crystal  symmetry  case  functional  remark  result
(101) C20H32CdN4O6S2 surface  No. 2  top layer O (out of OH2S), then H, H (out of CH3), CH2 (out of CH3), H2S (out of OH2S) and N  r2SCAN+rVV10  -  specific surface energy 0.20 J/m^2
C22H24Er2O16  No. 2  -  r2SCAN+rVV10  4f levels left out  exfoliation energy per unit area 21.8 meV Å⁻²; energy of exfoliation 22 meV/atom; exfoliation energy E_exf with the layer frozen at its bulk geometry 28.7 meV Å⁻²; depth of the monolayer valence band maximum below the vacuum level 6.45 eV; E_vac − E_CBM (monolayer) 2.50 eV
Dy2OS2  No. 62  S-on-O antisite (S_O)  HSE06  4f levels left out  charge-state transition level (2+/0) referenced to the VBM 1.05 eV; charge-state transition level (2+/0) under the CBM 2.08 eV
Ag2BGaS4  No. 82  B-site vacancy (V_B), in the growth that favours it most  r2SCAN with HSE06 band edges  -  formation energy (charge +3, Fermi level at VBM) 2.30 eV; formation energy (charge +2, Fermi level at VBM) 1.74 eV; formation energy (charge +1, Fermi level at VBM) 1.90 eV; formation energy (charge -1, Fermi level at VBM) 3.29 eV; formation energy (charge -3, Fermi level at VBM) 6.05 eV
(010) NiSnTe surface  No. 31  top layer Te, then Ni  r2SCAN  -  vacuum work function 4.99 eV
ordered Bi2Se1.5S1.5  No. 26  Se-on-Bi antisite (Se_Bi), site 2b at 0.5 0.21 0.65, in the growth that favours it most  r2SCAN+rVV10 with HSE06 band edges  -  defect formation enthalpy with the Fermi energy at midgap 0.71 eV
FeB-type SiTi  -  Zr at infinite dilution  r2SCAN  it replaces Ti; with a chemical potential of -1.54 eV for the replaced atom  dissolution energy from the elemental solute -1.59 eV
O2Pr2Te  No. 139  Cl substituting for O (Cl_O)  r2SCAN with HSE06 band edges  4f levels left out  charge-state transition level (+/0) referenced to the VBM 2.29 eV; charge-state transition level (+/0) under the CBM 0.07 eV
cubic BaSnO3  Pm-3m  interstitial Sn  HSE06  further charges may be stable  charge-state transition level (4+/3+) referenced to the VBM 1.58 eV; charge-state transition level (4+/3+) under the CBM 0.93 eV; charge-state transition level (3+/2+) referenced to the VBM 1.99 eV; charge-state transition level (3+/2+) under the CBM 0.52 eV; charge-state transition level (2+/+) referenced to the VBM 2.48 eV; charge-state transition level (2+/+) under the CBM 0.03 eV
(010) Bi3InMo2O12 surface  No. 15  top layer 4 O, then 2 Mo, Bi, 4 O (out of 6 O), 2 O (out of 6 O), 2 Bi, In and 2 O, from the bulk band edges  r2SCAN  -  electron affinity (EA) 5.38 eV
B5IMg8N10  No. 74  B-site vacancy (V_B), site 8h at 0 0.11 0.1, in the growth that favours it most  r2SCAN with HSE06 band edges  -  formation energy (charge +3, Fermi level at VBM) -0.69 eV; formation energy (charge +2, Fermi level at VBM) -0.27 eV; formation energy (charge +1, Fermi level at VBM) 1.81 eV; formation energy (charge 0, Fermi level at VBM) 4.33 eV; formation energy (charge -1, Fermi level at VBM) 7.47 eV; formation energy (charge -2, Fermi level at VBM) 11.74 eV
RbHgSbSe3  P21/c  (001) surface, ending in Hg over Se  r2SCAN+rVV10  -  average surface stress (f_xx + f_yy)/2 (positive in tension) 0.2 N/m
L12 ScPt3  Pm-3m  (100) surface, ending in half a plane of Pt over ScPt  r2SCAN  -  vacuum work function 4.74 eV
(01-12) Ba3MnNb2O9 surface  No. 164  top layer half a layer of O, then BaNbO  r2SCAN+U  -  outward displacement of the outermost O atoms relative to the slab centre 0.37 Å
ordered Mg0.75Zn0.25O  No. 123  Li substituting for Zn (Li_Zn), in the growth that favours it most  r2SCAN with HSE06 band edges  further charges may be stable  defect formation enthalpy with the Fermi energy at midgap -0.94 eV
(01-12) O12S3Sc2 surface  No. 167  top layer O, then SO2, from the bulk band edges  r2SCAN  -  electron affinity (EA) 3.63 eV
(110) AsCu3S3Se surface  No. 8  top layer Se, then Cu  r2SCAN  -  vacuum work function 5.56 eV
(001) CdSb-type AsZn surface  -  top layer Zn, then As, from the bulk band edges  HSE06  -  E_vac − E_VBM 4.82 eV
La3S6Sb  No. 36  Sb-on-La antisite (Sb_La), site 8b at 0.19 0.4 0.08  r2SCAN+rVV10 with HSE06 band edges  further charges may be stable  zero-phonon line for electron capture in charge state +1 1.70 eV; relaxation energy E_rel (electron capture, initial charge +1) 0.41 eV; ⟨ħω⟩ (e⁻ capture, initial q = +1) 32 meV; Huang–Rhys factor (lower bound) for electron capture in the +1 charge state 12.8; classical energy barrier to non-radiative electron capture by the defect in charge state +1 1.01 eV; peak emission energy E_em for electron capture at charge +1 (if radiative) 1.29 eV
BaGeO3  No. 19  Ba interstitial (Ba_i)  HSE06  further charges may be stable  charge-state transition level (2+/+) referenced to the VBM 4.81 eV; charge-state transition level (2+/+) under the CBM 0.68 eV
CaMnO3  Pnma  (001) surface, ending in 2 O over O, from the bulk band edges  r2SCAN+U  -  E_vac − E_VBM 6.65 eV
IrO9V3  No. 15  O-site vacancy (v_O), site 8f at 0.1 0.39 0.91, in the growth that favours it most  r2SCAN with HSE06 band edges  further charges may be stable  formation energy (charge 0, Fermi level at VBM) 2.04 eV
(110) FeGaHfRh surface  No. 216  top layer FeGaHfRh, then FeGaHfRh  r2SCAN  -  specific surface energy 1.96 J/m^2
Y0.767Pb0.233Te  No. 225  randomly mixed alloy  r2SCAN+rVV10  The cell didn't keep the structure that is given, since its atoms moved up to 2.3 Å from their sites, the atoms of one kind of site moved 0.50 Å together and it was strained by 5%, so its values are those of a distorted form  mixing energy -23.9 meV/atom; interaction parameter Ω -0.267 eV per shared site; ρ_calc 6.38 g/cc; V/V_Vegard − 1 5.9 %